First-principles data

InGaPAs (P2), Cd substituting for In (site 1 of 2), 1 in 6 by DFT-r2SCAN -> unit-cell parameter a 5.728 Å, unit-cell edge length b 5.841 Å, unit cell dimension c 9.097 Å, average of the 4 shortest interatomic distances from the doping site 2.566 Å, atomic volume change ΔΩ/Ω0 -0.283 %
Sr2Ru2As2N (C2/m), antimony-for-arsenic substitution, site fraction 1/8 by DFT-r2SCAN -> unit-cell parameter a 11.56 Å, unit-cell edge length b 4.042 Å, unit cell dimension c 7.264 Å, average of the 3 shortest interatomic distances from the doping site 2.613 Å, atomic volume change ΔΩ/Ω0 1.767 %